| crystal | system | functional | remark | shortest Mo–Mo bond [Å] | largest bonded Mo–Mo distance [Å] | surface–adsorbate Mo–Si bond length [Å] |
|---|---|---|---|---|---|---|
| bare Mo(110) | surface Mo atom (bonded to 10 Mo, and to Si of the adsorbate; 0.1 Å below the adsorbate-free surface's top heavy atom) beside the adsorbed product of the step SiCl4 → SiCl3* + Cl*, coverage 0.89 per nm² | r²SCAN+rVV10 | the product may have lower forms | 2.65 | 3.20 | 2.39 |